Simulation summary

At the PBEsol on HSE06 geometries level, Mg on B's site next to Mg on B's site in BN (space group F-43m) (charge -1, spin 1/2, about C2v symmetry, nucleus: Mg with 4 N at 1.82 to 1.86 Å, part of the defect, 1.86 Å from the atom with the most spin, mean of 2 alike) (remark: the isotropic part lacks core polarization) shows a ²⁵Mg isotropic hyperfine coupling constant of 3.40 MHz and an axial component b of the ²⁵Mg hyperfine tensor (A$_∥$ = A$_{iso}$ + 2b) of -1.64 MHz.

According to HSE06, a complex of Li incorporated on the Mg sublattice and N incorporated on the O sublattice in MgO (space group Fm$\bar{3}$m) (charge 0, spin 1, about C2v symmetry, nucleus: Mg with 5 O at 2.03 to 2.12 Å and 1 N at 2.19 Å, 2.19 Å from the atom with the most spin, mean of 4 alike) (remark: the isotropic part lacks core polarization) has a ²⁵Mg isotropic hyperfine coupling constant of 1.66 MHz and an axial component b of the ²⁵Mg hyperfine tensor (A$_∥$ = A$_{iso}$ + 2b) of -0.53 MHz.

According to r2SCAN on HSE06 geometries, a complex of Mg incorporated on the Al sublattice and Mg incorporated on the Al sublattice in α-Al$_2$O$_3$ (charge -1, spin 1/2, about C1 symmetry, nucleus: Mg with 6 O at 1.95 to 2.06 Å, part of the defect, 2.02 Å from the atom with the most spin) (remark: the isotropic part lacks core polarization) has a ²⁵Mg isotropic hyperfine coupling constant of 1.81 MHz and an axial component b of the ²⁵Mg hyperfine tensor (A$_∥$ = A$_{iso}$ + 2b) of -0.26 MHz.

At the r2SCAN on HSE06 geometries level, Mg incorporated on the Si sublattice in 3C-SiC (space group F$\bar{4}$3m) (3C polytype, charge -1, spin 1/2, about C3v symmetry, nucleus: Mg with 4 C at 2.06 to 2.20 Å, part of the defect, 2.2 Å from the atom with the most spin) (remark: the isotropic part lacks core polarization) shows a ²⁵Mg isotropic hyperfine coupling constant of 4.63 MHz and an axial component b of the ²⁵Mg hyperfine tensor (A$_∥$ = A$_{iso}$ + 2b) of -3.15 MHz.

At the r2SCAN on HSE06 geometries level, a complex of Mg incorporated on the Hf sublattice and Sc incorporated on the Hf sublattice in polar orthorhombic HfO$_2$ (space group Pca2$_1$) (charge 0, spin 1/2, about C1 symmetry, nucleus: Mg with 7 O at 1.98 to 2.43 Å, part of the defect, 2.43 Å from the atom with the most spin) (remark: a lower, rearranged state exists; the electron may be partly the host's own; the isotropic part lacks core polarization) shows a ²⁵Mg isotropic hyperfine coupling constant of 0.91 MHz and an axial component b of the ²⁵Mg hyperfine tensor (A$_∥$ = A$_{iso}$ + 2b) of -0.21 MHz.

According to PBEsol on HSE06 geometries, a complex of substitutional Mg and H at an interstitial site in cubic diamond (C) (charge +1, spin 1, about C3v symmetry, nucleus: Mg with 1 H at 1.58 Å and 10 C at 1.82 to 2.59 Å, part of the defect, 1.82 Å from the atom with the most spin) (remark: the isotropic part lacks core polarization) has a ²⁵Mg isotropic hyperfine coupling constant of 6.52 MHz and an axial component b of the ²⁵Mg hyperfine tensor (A$_∥$ = A$_{iso}$ + 2b) of 2.84 MHz.

At the r2SCAN on HSE06 geometries level, Mg incorporated on the Ge sublattice in α-quartz GeO$_2$ (space group P3$_1$21) (charge +1, spin 3/2, about C2 symmetry, nucleus: Mg with 4 O at 1.90 to 1.97 Å, part of the defect, 1.97 Å from the atom with the most spin) (remark: a lower, rearranged state exists; the ground state is unsure; the isotropic part lacks core polarization) shows a ²⁵Mg isotropic hyperfine coupling constant of 4.23 MHz and an axial component b of the ²⁵Mg hyperfine tensor (A$_∥$ = A$_{iso}$ + 2b) of -0.05 MHz.

According to HSE06, a complex of B incorporated on the Al sublattice and Mg incorporated on the Al sublattice in wurtzite AlN (space group P6$_3$mc) (charge +1, spin 1, about Cs symmetry, nucleus: Mg with 4 N at 1.99 to 2.35 Å, part of the defect, 2.88 Å from the atom with the most spin) (remark: the isotropic part lacks core polarization) has a ²⁵Mg isotropic hyperfine coupling constant of 4.36 MHz and an axial component b of the ²⁵Mg hyperfine tensor (A$_∥$ = A$_{iso}$ + 2b) of -0.76 MHz.

According to HSE06, a complex of Mg incorporated on the Hf sublattice and Sr incorporated on the Hf sublattice in ordered Hf$_{0.5}$Zr$_{0.5}$O$_2$ (space group Pc) (polar orthorhombic phase, Hf and Zr in alternate (001) planes, charge -1, spin 1/2, about C1 symmetry, nucleus: Mg with 7 O at 1.92 to 2.31 Å, part of the defect, 2.13 Å from the atom with the most spin) (remark: this charge is never the stable one; the isotropic part lacks core polarization) has a ²⁵Mg isotropic hyperfine coupling constant of 2.22 MHz and an axial component b of the ²⁵Mg hyperfine tensor (A$_∥$ = A$_{iso}$ + 2b) of -0.25 MHz.

At the DD-PBE0 on HSE06 geometries level, a complex of Ge incorporated on the Si sublattice and Mg incorporated on the Si sublattice in beta-Si$_3$N$_4$ (space group P6$_3$/m) (charge -1, spin 1/2, about Cs symmetry, nucleus: Mg with 4 N at 1.92 to 2.00 Å, part of the defect, 2.0 Å from the atom with the most spin) (remark: the isotropic part lacks core polarization) shows a ²⁵Mg isotropic hyperfine coupling constant of 2.87 MHz and an axial component b of the ²⁵Mg hyperfine tensor (A$_∥$ = A$_{iso}$ + 2b) of -0.18 MHz.